First-principles data

FeAlO3 (space group No. 148) by r²SCAN+U → effective mass of electrons in the (001) plane 3.4 mₑ
Ba3CeScS6 (space group No. 167) by r²SCAN+rVV10 → volume per atom 27.0 Å^3/atom
Ca3Ru4Ga4 (space group No. 217), recoil-free γ-ray resonance absorption by ruthenium-99 by r2SCAN meta-GGA → Ru Mössbauer isomer shift with respect to ruthenium metal -0.20 mm/s, Ru Mössbauer quadrupole coupling constant e²qQ -0.52 mm/s, main component V_zz of the EFG tensor at Ru -6.77 ×10²¹ V/m², Ru-site field-gradient asymmetry parameter 0.00
BaCaAg2As2 (space group No. 164) by r²SCAN+rVV10 → average electron effective mass 0.34 mₑ
CaYAgSe3 (space group No. 12) by HSE06 hybrid DFT → calculated smallest direct gap 1.46 eV, calculated band gap including spin-orbit coupling 1.39 eV
KCoMnCl5 (space group C2/c) by r²SCAN+U+rVV10 → absolute value of the nuclear quadrupole coupling constant of cobalt 19.6 MHz, highest nuclear quadrupole resonance frequency of cobalt 3.87 MHz, main component V_zz of the EFG tensor at Mn -4.29 ×10²¹ V/m², Mn-site field-gradient asymmetry parameter 0.42, absolute value of the nuclear quadrupole coupling constant of manganese 34.2 MHz, highest nuclear quadrupole resonance frequency of manganese 9.95 MHz
Sc12Co5In (space group No. 71) by r2SCAN meta-GGA → d_NN(Co–Co) 2.15 angstrom, closest Sc–Co contact distance 2.50 angstrom, closest Sc–In contact distance 3.10 angstrom
Cs2BaCl4 (space group Pbam) by r²SCAN+rVV10 → average electron effective mass 0.55 mₑ
Sc2GaAlC (space group No. 123) by r2SCAN meta-GGA → average Bader charge of Sc 1.55 e, average Bader charge of Ga -1.79 e, average Bader charge of Al 1.57 e, average Bader charge of C -2.88 e
Sr2Pb2YCu3O8 (space group Pmna) by r²SCAN+U → volume per atom 14.4 Å^3/atom
Ba2(TeO2)(TeO3) (space group No. 6) by r²SCAN with spin–orbit coupling → r2SCAN+SOC band gap 0.83 eV
ZnNiFeO(PO4)2 (space group No. 62) by r²SCAN+U → E_hull 91 meV atom⁻¹, mass per unit volume 4.11 g/cm³